Computed values

Q: What does a mean-field microkinetic model on r2SCAN+rVV10//rev-vdW-DF2 (worse than guessing on published processes) give for the thermal ALD recipe for Ru on Ru(101̄1) (Ru(acac)3 dose, purge, N₂H₄ dose, purge) (doses: 10 Pa for 2 s then 100 Pa for 10 s, with 5 s purges, acac: acetylacetonate) (remark: this model missed its lab check; the precursor already loosens a ligand as it lands; the model has no sink for the precursor's carbon, so any that stays limits growth; self-limited growth, with solid C favoured)?
A: The net growth per cycle of ruthenium at a deposition temperature of 300 °C is 0.28 atoms/nm².